DFT results

When CoPdNi2Ge4 in Pm is calculated with PET-OMat-S (machine-learned potential), the cell volume per atom is 14.3 Å³ per atom.

When silver chromium dioxide in C2/m (with the lattice vectors of NaCrO₂) is calculated with rSCAN, the net spin moment is 0.00 μB per atom.